We ran r²SCAN on YRuPd2Ga4 (R-3m) and found that its D(EF) is 0.43 per eV per atom.

We ran r²SCAN on Sc₂MoMn₃ (C2/m) and found that its D(EF) is 0.86 per eV per atom.

When VPd₅Pt₂ (Pbam) is calculated with r²SCAN, the D(EF) is 0.96 per eV per atom.

When Ti₅NiPd₄ (P4/mmm) is calculated with r²SCAN, the D(EF) is 0.89 per eV per atom.